Computed values

crystal	space group	case	theory	remark	result
amorphous gallium zinc oxide with an atomic Ga:Zn ratio of 1:5	-	O atom (bonded to 1 Ga and 3 Zn; 3.32 Å from the defect) at an O vacancy (charge +2; the missing O was bonded to 1 Ga and 2 Zn; nearest metals Zn at 2.0 Å, Zn at 2.7 Å, Ga at 2.7 Å, Zn at 2.8 Å and Zn at 3.0 Å)	HSE06 on r²SCAN geometries	such values missed their lab check; a learned potential made the glass; includes a lasting rearrangement of the glass	¹⁷O NMR quadrupolar coupling parameter C_Q 3.41 MHz
bare Ta(110)	-	C atom (in C2H4; bonded to 3 H and C) of reacted GaEt3 (split into C2H5Ga (on Ta), C2H5 (on Ta), C2H4 (on Ta) and H (on Ta)), coverage 0.81 per nm²	r²SCAN on r²SCAN+rVV10 geometries	other products may be lower	ground-state Bader charge of C -0.06 e; Bader charge of C with the core hole (hole charge included) -1.10 e; Bader electrons gained by the adsorbate upon core-hole creation (overestimates the charge transfer) 0.66
O_i near the o-HfO<sub>2</sub>(100)/a-SiO<sub>2</sub> interface	-	site 0.5 Å deep on the a-SiO<sub>2</sub> side of interface 1, coordination 1 Hf + 1 O for q = +1, 1 Hf + 1 Si for q = -2	r2SCAN meta-GGA	one site in one model; the same calculation in HSE06 missed its lab check	defect charge transition energy (+1/-2) above the valence band edge of orthorhombic HfO<sub>2</sub> 1.18 eV
niobium replacing one host atom in the outermost plane of the copper (100) surface	-	-	rev-vdW-DF2	this method missed its lab check on pure metals	energy to replace one copper atom with niobium using the elemental solids as reservoirs 1.81 eV; segregation energy ΔE<sub>seg</sub> referenced to a like site 5.4 Å beneath the surface (negative values favour this site) 0.71 eV
additional ruthenium atom in the amorphous Ge<sub>2</sub>As<sub>3</sub>Se<sub>5</sub> matrix	-	defect charge -1, energetically preferred site of each cell, arithmetic mean over cells	r2SCAN meta-GGA	this method missed its lab check; a learned potential made the glass; the guest binds to a flaw of the glass in some cells	nearest-neighbor distance of Ru 2.41 Å
amorphous Ta<sub>2</sub>O<sub>5</sub> with 4.7 OH groups/nm²	-	surface O atom (bonded to H and Ta, and to Hf of the adsorbate; 0.9 Å below the adsorbate-free surface's top heavy atom) beside the adsorbed product of the step O-H* + O-Hf(NEtMe)3* → (O)2Hf(NEtMe)2* + HNEtMe (earlier: Hf(NEtMe)4 binds at O-H and loses NEtMe as HNEtMe), 0.79 nm⁻² coverage	r²SCAN on r²SCAN+rVV10 geometries	one small patch, and a learned potential made the glass; the surface is metastable, as it has a lower form; the product may have lower forms	ground-state Bader charge of O -1.34 e; Bader charge of O with the core hole (hole charge included) -0.82 e
ZnInGaO<sub>4</sub>	No. 160	Zn-site Si, ordered structure, +2 charge state	r²SCAN + T-matrix	not checked against measurements; the defect's scattering is probably a little low; a charged defect's resonance can depend on the cell's size; the real, disordered material conducts heat much less well	lowest resonance frequency in phonon scattering from the phase shifts, including broad resonances 2.2 THz
reaction MoH2Cp2* + H* → MoH2(Cp)* + CpH* on Mo(110) precovered with 4.6 H per nm²	-	in-plane cell area 1.75 nm²	rev-vdW-DF2	the barrier may be too low, as DFT didn't follow the whole path; DFT didn't follow the whole path	change in forward activation energy on including zero-point energy 0.10 eV
a-Hf<sub>0.5</sub>Zr<sub>0.5</sub>O<sub>2</sub>-coated a-SiO<sub>2</sub>	-	Hf atom (bonded to 1 H at 1.80 Å and 5 O at 2.04 to 2.27 Å; bonded to the added H; 1.0 Å into the amorphous Hf0.5Zr0.5O2 from the interface) at interstitial H (charge -1; 0.5 Å into the amorphous SiO2 from the interface) in a stack	HSE06 hybrid DFT	one small model of the interface; includes a wider rearrangement of the stack	q<sub>IAO</sub>(Hf) in the ground state 1.45 e
amorphous In-Ga-Zn-O (In:Ga:Zn = 3:1:1)	-	O atom (neighbours In at 2.09 Å (which has 4 O), In at 2.10 Å (5 O), Ga at 2.10 Å (5 O), In at 2.15 Å (6 O); 2.67 Å from the defect) at an O vacancy with one H 2.2 Å away (charge -1; as H on metal; the missing O was bonded to 4 In; the metals nearest to the vacant site are In at 1.8 Å, In at 2.0 Å, In at 2.4 Å, In at 2.6 Å and In at 3.7 Å)	r2SCAN meta-GGA	such values missed their lab check; a learned potential made the glass; it may ionize in a larger cell; metals trap two of the electrons, and in HSE06 such forms are almost never as stable as charge +1	¹⁷O NMR quadrupolar coupling parameter C_Q -1.61 MHz; quadrupolar asymmetry 0.58
polar orthorhombic (Pca21) ZrO<sub>2</sub> with La on 12.5% of the cation sites and Mo on 6.25% of the cation sites	-	σ = 0, Zr<sub>26</sub>La<sub>4</sub>Mo<sub>2</sub>O<sub>64</sub> SQS (one configuration), homogeneous P reversal through P4_2/nmc	GGA-PBEsol	the same calculation in r2SCAN+rVV10 missed its lab check; probably an upper bound; the tetragonal structure is distorted; real films switch at far lower fields	intrinsic E<sub>c</sub> from the steepest slope of the path (forward) 5.9 MV/cm; backward intrinsic coercive field (maximum-slope estimate from the switching path) 12.2 MV/cm
bilayer of α-In2Se3-type In2S3 (fourfold side down) on α-In2Se3-type In2S3 (fourfold side up) in AcBbA AbBcA stacking	-	under a normal load of 4 GPa, stacking sequence read from the bottom, uppercase = anion	r²SCAN+rVV10	not checked against measurements; a layer's own planes slip at some shifts, so it may keep its form only by symmetry	energy (enthalpy) relative to AcBbA BcCaB stacking 322.71 meV per unit cell; interlayer separation measured between the facing planes of atoms 3.300 Å
SiO<sub>2</sub>/4H-SiC stack with (0001) and (000-1) interfaces	-	O atom (bonded to 2 Si at 1.61 to 1.62 Å with an angle of 157°; 3.3 Å from the defect's centre; 2.2 Å into the amorphous SiO2 from the interface at the C face (000-1) of 4H-SiC) at a C dangling bond (backed by three Si) with added Cl (charge 0; 0.1 Å into the 4H-SiC from the interface at the C face (000-1) of 4H-SiC) in a stack	r²SCAN ΔSCF on HSE06 geometries	atoms' shifts narrowly missed their lab check; one small model of the interface	O 1s CLS vs. the same atom with the defect absent -0.28 eV
Ce-alloyed polar Pca2₁ HfO<sub>2</sub> with Ce on 12.5% of cation sites	-	film orientation (001), biaxial strain +2%, one Hf<sub>28</sub>Ce<sub>4</sub>O<sub>64</sub> SQS, switching path: uniform, via Pbcm, oxygen through the cation planes	GGA-PBEsol	not checked against measurements	polarization switching barrier 167.8 meV per formula unit; end-point energy difference of the switching path (final minus initial) at fixed dopant arrangement -0.3 meV per formula unit; spontaneous polarisation along c, taken as half the switched charge 73.4 μC cm⁻²
surface dissociation step N<sub>2</sub>H<sub>4</sub>(ad) → 2 NH<sub>2</sub>(ad) on rhodium(100)	-	-	RPBE//rev-vdW-DF2	not checked against measurements	Δ<sub>r</sub>E for separately adsorbed species -1.78 eV
the reaction Cu(P(CH3)3)(acac)* → Cu(P(CH3)3)* + acac* on Al-terminated θ-CuAl2(001) precovered with 10.9 Al per nm²	-	1.83 nm² cell, acac: acetylacetonate	harmonic transition-state theory on RPBE//rev-vdW-DF2	the surface itself rearranges; an adsorbed state may be short-lived; it may split as it lands; the saddle has no imaginary mode on a rigid slab; an earlier saddle may be higher	log10 k<sub>f</sub>(200 °C) in s⁻¹ 11.2; log10 k<sub>f</sub>(300 °C) in s⁻¹ 11.4; log10 k<sub>f</sub>(400 °C) in s⁻¹ 11.6
α-quartz SiO<sub>2</sub>(0001) with 9.7 × 10¹⁴ F atoms/cm²	-	etch step (*O)SiF3 + CF4(g) → *OCF3 + SiF4(g) (CF4 breaking the last Si-O back bond; once the site has reacted with 1 HF), simulation cell of 1.44 nm²	RPBE//r²SCAN+rVV10	not checked against measurements	adsorption energy ΔE<sub>ads</sub> of the unreacted species (more negative = more strongly bound) 0.11 eV; overall reaction energy (isolated reactants to isolated products) -0.03 eV; energy of the adsorbed products relative to the separated reactants 0.08 eV; E<sub>des</sub> of the gaseous product -0.10 eV
clean amorphous HfO<sub>2</sub> surface	-	C atom (bonded to 3 H and C) of intact adsorbed EtOH, 0.84 nm⁻² coverage	PBEsol ΔSCF on r²SCAN+rVV10 geometries	not checked against measurements; one small patch, and a learned potential made the glass; at best metastable, as a reacted form is lower	ΔBE C 1s (ref. C bonded to 3 H and C in gas-phase EtOH) -0.22 eV
wurtzite GaN	No. 186	defect pair of Ga-site Ge and Ga-site Mn, charge +1, spin 2, about C1 symmetry, nucleus: Ga with 4 N at 1.93 to 1.97 Å, 3.18 Å from the atom with the most spin	DD-PBE0 on HSE06 geometries	the isotropic part lacks core polarization	⁶⁹Ga isotropic hyperfine coupling 18.3 MHz; ⁶⁹Ga anisotropic hyperfine parameter b (A∥ = a + 2b) 1.24 MHz
amorphous indium gallium oxide with an atomic In:Ga ratio of 1:2	-	O atom (bonded to 3 In and 1 Ga; 2.93 Å from the defect) at an O vacancy (charge +2; the missing O was bonded to 2 In and 1 Ga; nearest metals Ga at 2.0 Å, In at 2.1 Å, In at 2.5 Å, In at 3.0 Å and In at 3.2 Å)	LAK on r²SCAN geometries	such values missed their lab check; a learned potential made the glass	¹⁷O NMR quadrupolar coupling parameter C_Q 2.76 MHz
beta-Si<sub>3</sub>N<sub>4</sub>	-	Si-site Re, charge +1, spin 1, about Cs symmetry, nucleus: Si with 4 N at 1.71 to 1.76 Å, 2.93 Å from the atom with the most spin	HSE06 hybrid DFT	the isotropic part lacks core polarization	²⁹Si A-tensor principal component of least magnitude -19.5 MHz; ²⁹Si principal hyperfine coupling constant (intermediate in magnitude) -20.0 MHz; largest-magnitude principal value of the ²⁹Si hyperfine tensor -23.8 MHz
α-Al<sub>2</sub>O<sub>3</sub>	-	defect pair of O-site C and Al-site La, charge -1, spin 1/2, about C1 symmetry, nucleus: Al with 5 O at 1.84 to 2.07 Å and 1 C at 1.91 Å, 1.91 Å from the atom with the most spin	HSE06 hybrid DFT	-	²⁷Al C<sub>Q</sub> -14.3 MHz; η<sub>EFG</sub> 0.48; site spin magnetisation (Voronoi-cell integration) 0.011 electrons; PAW-sphere s spin population of the atom -0.004 electrons; d-orbital spin population in the atom's PAW sphere 0.004 electrons
hexagonal La<sub>2</sub>O<sub>3</sub>, clean (0001) surface	-	ordered monolayer of the thiol C12H26S (R-SH → RS* + H*, R = dodecyl, H* on a surface anion), surface density 3.74 molecules per nm², 2 in each cell	BEEF-vdW on rev-vdW-DF2 geometries	this kind of calculation missed its lab check; such changes were mostly too negative; includes a rearrangement of the surface	change in work function after coating, taken as the vacuum-level step with band bending neglected -0.35 eV
Si<sub>0.75</sub>Ge<sub>0.25</sub>(001) channel strained to Si with HfO<sub>2</sub>/SiO<sub>2</sub> as gate dielectric	-	added S atom (bonded to 1 Si at 1.99 Å; 1.6 Å into the amorphous SiO2 from the Si0.75Ge0.25/SiO2 interface at the channel's lower face) at a Si dangling bond (backed by two Ge and one O) with added S (charge 0; spin moment 1 μB; 0.8 Å into the amorphous SiO2 from the Si0.75Ge0.25/SiO2 interface at the channel's lower face) in a stack	PBEsol ΔSCF on HSE06 geometries	atoms' shifts narrowly missed their lab check; one small model of the interface; the alloy is an ordered stand-in; the mean of any spin-split line; includes a move of the unpaired electrons, which photoemission may not show	S 2p3/2 core-level energy below the Si<sub>0.75</sub>Ge<sub>0.25</sub> valence band maximum, with one-point calibration to experiment 160.07 eV
4H-SiC	P63mc	Re on Si's site, 4H polytype, charge +1, spin 1, on the quasi-cubic site of Si, about C3v symmetry, nucleus: C with 4 Si at 1.87 to 1.90 Å, 4.75 Å from the atom with the most spin, mean of 6 alike	DD-PBE0 on HSE06 geometries	-	isotropic ¹³C hyperfine coupling constant 1.58 MHz; ¹³C anisotropic hyperfine parameter b (A∥ = a + 2b) 0.25 MHz; site spin magnetisation (Voronoi-cell integration) 0.003 electrons
HfCp(NMe2)3 adsorbed on hydroxylated wurtzite ZnO(0001), with 5.6 bridging OH per nm²	-	coverage 0.92 per nm², intact	rev-vdW-DF2//r²SCAN+rVV10	not checked against measurements; partly dissociated, with a bond stretched by over 18%; the slab has an unscreened polarization field; a bond of the surface opens	electronic adsorption energy ΔE<sub>ads</sub>, exothermic negative -1.99 eV
a shorted capacitor of wurtzite AlN (0001) between W(110) electrodes	-	8 cation planes thick, bcc W strained to fit the film, abrupt single-domain model, polarized from bottom to top, with one N vacancy in the layer of cation plane 7 from the bottom, one per 42 Å², neutral cell, planes counted from the interface that the polarization points away from	r²SCAN+rVV10	not checked against measurements	mean net Bader charge on the cations of cation layer 7 2.20 e; mean net Bader charge on the cations of cation layer 8 2.14 e
amorphous In-Ga-Zn oxide (In:Ga:Zn = 1:2:1)	-	O atom (bonded to 3 Ga at 1.83 to 2.03 Å), defect-free, quenched sample 8	r²SCAN with semicore states	such values missed their lab check; a learned potential made the glass	¹⁷O NMR quadrupolar coupling parameter C_Q 5.89 MHz
amorphous In-Ga-Zn-O (In:Ga:Zn = 1:4:1)	-	O atom (bonded to 1 In and 3 Ga; 3.50 Å from the defect) at interstitial H (charge -1; as a hydroxyl; nearest metals Ga at 2.5 Å, Ga at 2.5 Å, Ga at 2.7 Å, Ga at 2.9 Å and Zn at 2.9 Å)	r2SCAN meta-GGA	such values missed their lab check; a learned potential made the glass; metals trap two of the electrons, and in HSE06 such forms are almost never as stable as charge +1; includes a lasting rearrangement of the glass	¹⁷O NMR quadrupolar coupling parameter C_Q 3.57 MHz; quadrupolar asymmetry 0.58
cubic Sc<sub>2</sub>O<sub>3</sub>	No. 206	P<sub>i</sub> migration, path: the lowest for long-range travel, charge -1	r2SCAN meta-GGA	a rival form or path lies close; not checked against measurements	lowest eigenvalue of the saddle-point elastic dipole tensor relative to the orientation-averaged ground state (positive for lattice expansion) -7.5 eV; intermediate principal value of the saddle-point elastic dipole tensor relative to the orientation-averaged ground state (positive = expansive) 0.2 eV; largest eigenvalue of ΔP<sub>ij</sub> = P<sub>ij</sub>(saddle) − ⟨P<sub>ij</sub>(ground state)⟩ averaged over orientations (positive for lattice expansion) 15.2 eV
amorphous gallium zinc oxide with an atomic Ga:Zn ratio of 2:1	-	O atom (bonded to 2 Ga and 1 Zn at 1.80 to 2.10 Å) (the higher in coupling of 2 such), quenched sample no. 7, free of defects	LAK on r²SCAN geometries	such values missed their lab check; a learned potential made the glass	¹⁷O NMR quadrupolar coupling parameter C_Q 4.74 MHz
β-ZrF4(100)	-	ligand transfer F* + B(CH3)3 → CH3* + BF(CH3)2, which hands CH3 to a top Zr atom (originally bonded to 6 F), 1.54 nm² cell	r²SCAN+rVV10	-	zero-point correction to the activation barrier from the adsorbed state 0.02 eV; zero-point energy correction to the transition-state energy, relative to the separated reactants 0.07 eV; change in zero-point energy on adsorption, before reaction 0.05 eV; change in zero-point energy from the separated reactants to the separated products -0.04 eV